Crystal & Space group & Theory & Bulk modulus B0 [GPa] \\
\hline
NiPdLaP2 & I-4m2, No. 119 & DFT (PBEsol) & 142 \\
YCoIrGe2 & I-4m2 & PET-OMat-S (machine-learned potential) & 135 \\